[HSEsol] rock-salt niobium carbide (Fm3̄m): Γ-point TO mode frequency = 562 cm^-1 [lab value: zone-centre TO phonon = 17 THz (zone-centre optical mode, TO and LO not distinguished)]
[revPBE] potassium metavanadate (KVO₃) (Pbcm) (remark: of the electrons alone, at long wavelengths): index of refraction = 1.72, birefringence = 0.160 [lab value: refractive index = 1.901 (at 589 nm, greatest principal value), size of the birefringence = 0.142]